First-principles data

Task: estimate the ωB97M-V//r2SCAN+rVV10 result for the reaction Ca* + 2 F* + 2 HNMe2(g) → Ca vacancy + Ca(NMe2)2(g) + 2 HF(g) at a top Ca atom (originally bonded to 7 F) on CaF₂ (111) (in-plane supercell area: 1.52 nm2) (remark: r2SCAN+rVV10 missed its lab check on which materials etch).
Answer: energy of the overall reaction per atom removed 10.04 eV

Q: What does rev-vdW-DF2//r2SCAN+rVV10 give for the reaction Li* + F* + THF(g) → Li vacancy + LiF(THF)(g) at a top Li atom (originally bonded to 5 F) on LiF (100) (in-plane supercell area: 1.18 nm2) (remark: not checked against measurements)?
A: The energy of the overall reaction per atom removed is 2.94 eV.

Q: What does RPBE//r2SCAN+rVV10 give for the reaction Cd* + 2 F* + 2 SiCl4(g) → Cd vacancy + CdCl2(g) + 2 SiFCl3(g) at a top Cd atom (originally bonded to 7 F) on CdF₂ (111) (in-plane supercell area: 1.50 nm2) (remark: r2SCAN+rVV10 missed its lab check on which materials etch)?
A: The energy of the overall reaction per atom removed is -0.03 eV.

Task: estimate the ωB97M-V//r2SCAN+rVV10 result for the etch reaction CuCl(s) + H2O(g) → Cu(OH)(g) + HCl(g) of CuCl(s) in F-43m (remark: only r2SCAN+rVV10 has a lab check's verdict).
Answer: energy of the overall reaction per atom removed 3.72 eV

Task: estimate the RPBE//r2SCAN+rVV10 result for the etch reaction MnCl2(s) + iPrOH(g) → MnCl(OiPr)(g) + HCl(g) of bulk MnCl2 in R-3m (remark: only r2SCAN+rVV10 has a lab check's verdict).
Answer: energy of the overall reaction per atom removed 1.66 eV

Q: What does RPBE//r2SCAN+rVV10 give for the etch reaction 1/2 Cu2O(s) + HCl(g) + pyridine(g) → CuCl(py)(g) + 0.5 H2O(g) (py = pyridine) of bulk Cu2O in Pn-3m (remark: only r2SCAN+rVV10 has a lab check's verdict)?
A: The energy of the overall reaction per atom removed is -0.87 eV.

Q: What does ωB97M-V//r2SCAN+rVV10 give for the reaction Al* + 3 F* + 2 THF(g) → Al vacancy + AlF3(THF)2(g) at a top Al atom (originally bonded to 3 F and 3 O) on F-terminated α-Al₂O₃(0001) (10.2 F/nm²) (rebuilt surface structure, A_cell = 1.37 nm²) (remark: not checked against measurements; the surface has many rebuilt forms, and lower ones may exist)?
A: The energy of the overall reaction per atom removed is 2.12 eV.

Q: What does HSE06-D3(BJ)//r2SCAN+rVV10 give for the reaction Al* + 3 F* + 2 HNMe2(g) → Al vacancy + AlF(NMe2)2(g) + 2 HF(g) at a top Al atom (originally bonded to 5 F) on α-AlF₃ (112̄0) (in-plane supercell area: 1.39 nm2) (remark: r2SCAN+rVV10 missed its lab check on which materials etch)?
A: The energy of the overall reaction per atom removed is 5.79 eV.

Q: What does HSE06-D3(BJ)//r2SCAN+rVV10 give for the etch reaction ZnF2(s) + THF(g) → ZnF2(THF)(g) of ZnF₂(s) in P42/mnm (remark: only r2SCAN+rVV10 has a lab check's verdict)?
A: The energy of the overall reaction per atom removed is 1.78 eV.

Task: estimate the RPBE//r2SCAN+rVV10 result for the reaction Zr* + 4 F* + H2O(g) → Zr vacancy + ZrF3(OH)(g) + HF(g) at a top Zr atom (originally bonded to 6 F; already out on the surface, 6.4 Å from its lattice site) on fluorinated m-ZrO₂(1̄11), F areal density 18.0 × 10¹⁴ cm⁻² (rebuilt surface structure, A_cell = 1.33 nm²) (remark: r2SCAN+rVV10 missed its lab check on which materials etch; the surface has many rebuilt forms, and lower ones may exist; the surface is metastable, as it has a lower form).
Answer: energy of the overall reaction per atom removed 1.46 eV

Task: estimate the HSE06-D3(BJ)//r2SCAN+rVV10 result for the reaction Hf* + 4 Cl* + 2 CNCH3(g) → Hf vacancy + HfCl4(CNCH3)2(g) at a top Hf atom (originally bonded to 4 O and 3 Cl) on chlorinated m-HfO₂(1̄11) with 9.2 Cl/nm² (in-plane supercell area: 1.31 nm2) (remark: not checked against measurements; includes the strain of a crowded layer; may include a rearrangement of the surface).
Answer: energy of the overall reaction per atom removed 0.29 eV

Task: estimate the RPBE//r2SCAN+rVV10 result for the reaction Sn* + 4 F* + PEt3(g) → Sn vacancy + SnF4(PEt3)(g) at a top Sn atom (originally bonded to 6 F) on SnF₄ (001) (in-plane supercell area: 1.65 nm2) (remark: not checked against measurements).
Answer: energy of the overall reaction per atom removed 0.35 eV

Q: What does ωB97M-V//r2SCAN+rVV10 give for the reaction Zr* + 4 F* + TMEDA(g) → Zr vacancy + ZrF4(TMEDA)(g) (TMEDA = tetramethylethylenediamine) at a top Zr atom (originally bonded to 6 F) on amorphous ZrF4 (1.39 nm² cell) (remark: not checked against measurements; one site of one small amorphous model)?
A: The energy of the overall reaction per atom removed is 0.90 eV.

Q: What does rev-vdW-DF2//r2SCAN+rVV10 give for the etch reaction 1/2 Ga2O3(s) + 3 HCl(g) + PEt3(g) → GaCl3(PEt3)(g) + 1.5 H2O(g) of Ga₂O₃(s) in C2/m (remark: only r2SCAN+rVV10 has a lab check's verdict)?
A: The energy of the overall reaction per atom removed is -1.81 eV.

Task: estimate the RPBE//r2SCAN+rVV10 result for the reaction Sc* + 3 F* + 2 HBr(g) → Sc vacancy + ScFBr2(g) + 2 HF(g) at a top Sc atom (originally bonded to 6 F) on ScF₃ (100) facet at its site of sixfold coordination (in-plane supercell area: 1.62 nm2) (remark: r2SCAN+rVV10 missed its lab check on which materials etch; includes a rearrangement of the surface; the vacancy's form may be peculiar to r2SCAN+rVV10).
Answer: energy of the overall reaction per atom removed 4.46 eV

Q: What does HSE06-D3(BJ)//r2SCAN+rVV10 give for the reaction In* + 3 F* + 2 NMe3(g) → In vacancy + InF3(NMe3)2(g) at a top In atom (originally bonded to 6 F) on InF₃ (011̄2) (in-plane supercell area: 1.17 nm2) (remark: not checked against measurements)?
A: The energy of the overall reaction per atom removed is 1.94 eV.

Task: estimate the HSE06-D3(BJ)//r2SCAN+rVV10 result for the etch reaction AgCl(s) + pyridine(g) → AgCl(py)(g) (py = pyridine) of AgCl(s) in Fm-3m (remark: only r2SCAN+rVV10 has a lab check's verdict).
Answer: energy of the overall reaction per atom removed 1.03 eV

Task: estimate the r2SCAN+rVV10 result for the etch reaction HfF4(s) + 2 THF(g) → HfF4(THF)2(g) of HfF₄(s) in C2/c.
Answer: energy of the overall reaction per atom removed 0.65 eV

Task: estimate the RPBE//r2SCAN+rVV10 result for the reaction Mg* + 2 F* + CH4(g) → Mg vacancy + MgF(CH3)(g) + HF(g) at a top Mg atom (originally bonded to 3 O and 3 F) on fluorinated MgO(111), with 13.1 F per nm² (in-plane supercell area: 1.22 nm2) (remark: r2SCAN+rVV10 missed its lab check on which materials etch).
Answer: energy of the overall reaction per atom removed 7.02 eV

Q: What does r2SCAN+rVV10 give for the reaction Cu* + 2 Cl* + PEt3(g) → Cu vacancy + CuCl2(PEt3)(g) at a top Cu atom (originally bonded to 4 Cl) on CuCl₂ (001) (in-plane supercell area: 1.67 nm2) (remark: not checked against measurements; a lower magnetic state may exist)?
A: The energy of the overall reaction per atom removed is 1.47 eV.

Task: estimate the HSE06-D3(BJ)//r2SCAN+rVV10 result for the reaction Hf* + 4 F* + 3 HI(g) → Hf vacancy + HfFI3(g) + 3 HF(g) at a top Hf atom (originally bonded to 6 F) on amorphous HfOF₂ (a-HfOF₂) (in-plane supercell area: 1.39 nm2) (remark: r2SCAN+rVV10 missed its lab check on which materials etch; one site of one small amorphous model).
Answer: energy of the overall reaction per atom removed 3.19 eV

Q: What does HSE06-D3(BJ)//r2SCAN+rVV10 give for the etch reaction MgF2(s) + Hacnac(g) → MgF(acnac)(g) + HF(g) (acnac = 4-iminopent-2-en-2-olate) of MgF₂(s) in P42/mnm (remark: only r2SCAN+rVV10 has a lab check's verdict)?
A: The energy of the overall reaction per atom removed is 3.56 eV.

Q: What does ωB97M-V//r2SCAN+rVV10 give for the reaction Sn* + 4 F* + iPrOH(g) → Sn vacancy + SnF3(OiPr)(g) + HF(g) at a top Sn atom (originally bonded to 5 O and 1 F) on fluorine-terminated rutile SnO₂(110) at 9.3 F nm⁻² (in-plane supercell area: 1.29 nm2) (remark: r2SCAN+rVV10 missed its lab check on which materials etch; sensitive to the slab's thickness)?
A: The energy of the overall reaction per atom removed is 6.10 eV.

Task: estimate the HSE06-D3(BJ)//r2SCAN+rVV10 result for the reaction Ni* + 2 F* + H2(g) → Ni vacancy + NiHF(g) + HF(g) at a top Ni atom (originally bonded to 5 F) on NiF2(110) (1.20 nm² cell) (remark: r2SCAN+rVV10 missed its lab check on which materials etch; a structure isn't fully relaxed).
Answer: energy of the overall reaction per atom removed 5.97 eV